2H-AuAlO2 (P63/mmc), (10-10) surface; r2SCAN+U+rVV10; surface energy 1.32 J/m²
MgCd₂Se₂S(100) slab (Cc); r²SCAN; surface energy 0.39 J/m²
Co₄AlGe₃(011̄2) slab (R3); r²SCAN; surface energy 1.56 J/m²
Ti3InN (Pm-3m), (310) surface; r²SCAN; surface energy 1.95 J/m²
Zr5Pb3B (P63/mcm), (10-10) surface; r²SCAN; surface energy 1.23 J/m²
Hg₄CdTeSe₄(100) slab (I4̄m2); r2SCAN+rVV10; surface energy 0.32 J/m²
NaV₃O₇(010) slab (C2); r²SCAN (remark: may be polar); surface energy 0.72 J/m²
ScP₅(100) slab (P2₁/m); r²SCAN (remark: may be polar); surface energy 1.13 J/m²